Simulation summary

Task: estimate the harmonic transition-state theory on RPBE//rev-vdW-DF2 result for the reaction CH3C(C)N* → CH3CC* + N* on Al/Ni-terminated NiAl(110).
Answer: log10 k$_{fwd}$ (s⁻¹) at 200 °C 1.4, log10 k$_{fwd}$ (s⁻¹) at 300 °C 3.6, log10 k$_{fwd}$ (s⁻¹) at 400 °C 5.2 and common logarithm of the rate constant of the back reaction in s⁻¹ per site, at 300 °C and unit coverages 3.7

Q: What does harmonic transition-state theory on optB88-vdW//rev-vdW-DF2 give for the reaction SiH3N(CH3)2* → N(CH3)2* + SiH3* on Si-terminated tetragonal MoSi2(112) (remark: the same calculation in rev-vdW-DF2 missed its lab check on barriers)?
A: The log10 k$_{fwd}$ (s⁻¹) at 200 °C is 7.8, the log10 k$_{fwd}$ (s⁻¹) at 300 °C is 8.6, the log10 k$_{fwd}$ (s⁻¹) at 400 °C is 9.1, the common logarithm of the rate constant of the back reaction in s⁻¹ per site, at 300 °C and unit coverages is 1.5 and the log10 of the reaction probability per incident gas molecule at 300 °C is 0.0.

Task: estimate the harmonic transition-state theory on rev-vdW-DF2 result for HF* → F* + H* on CO-precovered Ru(0001) (3.9 CO/nm²) (1.02 nm² cell) (remark: this method missed its lab check on clean surfaces' barriers).
Answer: log10 k$_{fwd}$ (s⁻¹) at 200 °C 8.6, log10 k$_{fwd}$ (s⁻¹) at 300 °C 9.4, log10 k$_{fwd}$ (s⁻¹) at 400 °C 10.0 and common logarithm of the rate constant of the back reaction in s⁻¹ per site, at 300 °C and unit coverages 3.7

Task: estimate the harmonic transition-state theory on optB88-vdW//rev-vdW-DF2 result for the reaction ScCl3* + Al* → ScCl2* + AlCl* on Al/Sc-terminated Al3Sc(111) (remark: the same calculation in rev-vdW-DF2 missed its lab check on barriers).
Answer: 200 °C forward rate constant per site at unit coverages, log10(k/s⁻¹) 2.5, 300 °C forward rate constant per site at unit coverages, log10(k/s⁻¹) 4.3, 400 °C forward rate constant per site at unit coverages, log10(k/s⁻¹) 5.6 and common logarithm of the rate constant of the back reaction in s⁻¹ per site, at 300 °C and unit coverages 10.6